{"formula": "α-quartz silica", "sg": "#154", "case": "As_Si-O_i complex, charge 0, spin 1/2, about C1 symmetry, nucleus: Si with 4 O at 1.61 Å, 3.25 Å from the atom with the most spin", "xc": "PBEsol on HSE06 geometries", "Voronoi atomic spin population ρ [electrons]": 0.000}
{"formula": "sinoite (disilicon dinitride oxide)", "case": "N_O center, charge 0, spin 1/2, about Cs symmetry, nucleus: Si with 4 N at 1.70 to 1.72 Å, 1.7 Å from the atom with the most spin, mean of 2 alike", "xc": "HSE06", "Voronoi atomic spin population ρ [electrons]": 0.002, "l = 0 projected spin population in the atom's PAW sphere [electrons]": -0.004, "p-orbital spin population in the atom's PAW sphere [electrons]": -0.009, "Nd↑ − Nd↓ in the atom's PAW sphere [electrons]": 0.007}
{"formula": "monoclinic HfO2", "sg": "P21/c", "case": "Co on Hf's site, charge 0, spin 5/2, about C1 symmetry, nucleus: Hf with 7 O at 2.04 to 2.24 Å, 3.78 Å from the atom with the most spin", "xc": "HSE06", "remark": "a lower, rearranged state exists", "Voronoi atomic spin population ρ [electrons]": 0.009, "l = 0 projected spin population in the atom's PAW sphere [electrons]": 0.001, "p-orbital spin population in the atom's PAW sphere [electrons]": 0.001, "Nd↑ − Nd↓ in the atom's PAW sphere [electrons]": 0.006}
{"formula": "diamond cubic silicon", "sg": "#227", "case": "Co_Si center, charge 0, spin 1/2, about C3v symmetry, nucleus: Co with 4 Si at 2.31 to 2.33 Å, part of the defect and with the most spin", "xc": "HSE06", "remark": "not fully relaxed; may be spin-contaminated", "Voronoi atomic spin population ρ [electrons]": 1.808, "l = 0 projected spin population in the atom's PAW sphere [electrons]": 0.014, "p-orbital spin population in the atom's PAW sphere [electrons]": -0.012, "Nd↑ − Nd↓ in the atom's PAW sphere [electrons]": 1.726}
{"formula": "zinc-blende Si0.5Ge0.5", "case": "Cu_Si center, an ordered alloy, charge 0, spin 1/2, about Cs symmetry, nucleus: Ge with 4 Si at 2.40 to 2.41 Å, 3.95 Å from the atom with the most spin", "xc": "PBEsol on HSE06 geometries", "remark": "not the lowest state that a search found; not HSE06's ground state; probably depends on the cell's size; a mean over unlike nuclei or directions; sensitive to the k-mesh", "Voronoi atomic spin population ρ [electrons]": 0.026}
{"formula": "InGaZnO4 (IGZO)", "sg": "#10", "case": "V_Ga-V_O complex, Ga and Zn ordered in rows, charge 0, spin 1/2, on the O site with 2 Ga and 2 Zn at a mean 1.99 Å, about C1 symmetry, nucleus: Ga with 5 O at 1.87 to 2.17 Å, 1.88 Å from the atom with the most spin", "xc": "PBEsol on HSE06 geometries", "Voronoi atomic spin population ρ [electrons]": -0.007}
{"formula": "wurtzite AlN", "sg": "P63mc", "case": "interstitial C, charge +1, spin 1/2, about Cs symmetry, nucleus: C with 1 N at 1.24 Å and 2 Al at 1.95 to 1.96 Å, part of the defect, 1.24 Å from the atom with the most spin", "xc": "r2SCAN on HSE06 geometries", "Voronoi atomic spin population ρ [electrons]": 0.265}
{"formula": "beta-Ga2O3", "sg": "C2/m", "case": "Fe on Ga's site, charge 0, spin 5/2, on the Ga site with 6 O at a mean 2.00 Å, about Cs symmetry, nucleus: Fe with 6 O at 1.96 to 2.12 Å, part of the defect and with the most spin", "xc": "r2SCAN on HSE06 geometries", "Voronoi atomic spin population ρ [electrons]": 4.200}
{"formula": "beta-silicon nitride", "sg": "#176", "case": "C_Si-C_Si complex, charge -1, spin 1/2, about C1 symmetry, nucleus: Si with 4 N at 1.72 to 1.74 Å, 2.58 Å from the atom with the most spin", "xc": "r2SCAN on HSE06 geometries", "remark": "this charge is never the stable one", "Voronoi atomic spin population ρ [electrons]": 0.031}
{"formula": "3C-SiC", "sg": "F-43m", "case": "interstitial C, 3C polytype, charge 0, spin 1, about D2d symmetry, nucleus: Si with 4 C at 1.85 to 1.89 Å, 4.37 Å from the atom with the most spin, mean of 8 alike", "xc": "DD-PBE0 on HSE06 geometries", "Voronoi atomic spin population ρ [electrons]": 0.011}
{"formula": "C", "sg": "Fd-3m", "case": "interstitial N, charge 0, spin 1/2, about C2v symmetry, nucleus: C with 4 C at 1.50 to 1.55 Å, 2.22 Å from the atom with the most spin, mean of 4 alike", "xc": "r2SCAN on HSE06 geometries", "Voronoi atomic spin population ρ [electrons]": 0.031}
{"formula": "rutile tin dioxide", "case": "N_O center, charge +2, spin 1/2, about C1 symmetry, nucleus: Sn with 6 O at 2.01 to 2.20 Å, 2.93 Å from the atom with the most spin", "xc": "r2SCAN on HSE06 geometries", "remark": "this charge is never the stable one", "Voronoi atomic spin population ρ [electrons]": 0.011}
{"formula": "wurtzite gallium nitride", "case": "Fe_Ga center, charge 0, spin 5/2, about C3v symmetry, nucleus: Ga with 4 N at 1.94 to 1.95 Å, 3.19 Å from the atom with the most spin, mean of 6 alike", "xc": "DD-PBE0 on HSE06 geometries", "Voronoi atomic spin population ρ [electrons]": 0.010}
{"formula": "α-alumina", "sg": "#167", "case": "Zn_Al center, charge +1, spin 1, about C3 symmetry, nucleus: Al with 6 O at 1.84 to 1.96 Å, 1.9 Å from the atom with the most spin, mean of 3 alike", "xc": "r2SCAN on HSE06 geometries", "Voronoi atomic spin population ρ [electrons]": -0.004}
{"formula": "diamond-cubic germanium", "case": "V_Ge-F_i complex, at the measured lattice, charge -2, spin 1/2, about C1 symmetry, nucleus: Ge with 3 Ge at 2.47 to 2.54 Å and 1 F at 2.75 Å, 3.24 Å from the atom with the most spin", "xc": "HSE06", "remark": "probably depends on the cell's size; sensitive to the k-mesh", "Voronoi atomic spin population ρ [electrons]": 0.135, "l = 0 projected spin population in the atom's PAW sphere [electrons]": 0.050, "p-orbital spin population in the atom's PAW sphere [electrons]": 0.047, "Nd↑ − Nd↓ in the atom's PAW sphere [electrons]": 0.001}
{"formula": "HfSiO4", "sg": "I41/amd", "case": "N on O's site, charge +2, spin 1/2, about C1 symmetry, nucleus: Si with 3 O at 1.59 to 1.60 Å and 1 N at 1.84 Å, 1.84 Å from the atom with the most spin", "xc": "HSE06", "remark": "a lower, rearranged state exists", "Voronoi atomic spin population ρ [electrons]": 0.000, "l = 0 projected spin population in the atom's PAW sphere [electrons]": -0.003, "p-orbital spin population in the atom's PAW sphere [electrons]": -0.007, "Nd↑ − Nd↓ in the atom's PAW sphere [electrons]": 0.002}